DFT results

| crystal | space group | system | theory | remark | dNN(Cl–F) at q = +3 [Å] |
|---|---|---|---|---|---|
| cubic calcium fluoride | Fm-3m | chlorine interstitial defect | HSE | the guest may have taken a host atom's site | 1.77 |